Simulation summary

With GGA-PBEsol, we obtain for Li2BaSnSTeSe2 (Cm) an average electron effective mass of 0.41 mₑ.

With LDA, we obtain for Li7NbO6 (R3) ((11-20)-plane biaxial strain: +2%) (remark: doubtful) an average electron effective mass of 2.59 mₑ.

Calculations on Sn2HfGeO6 (R3) with r2SCAN+rVV10 yield an average electron effective mass of 0.89 mₑ.

Calculations on GaTlF6 (R-3) with HSE yield an average electron effective mass of 0.55 mₑ.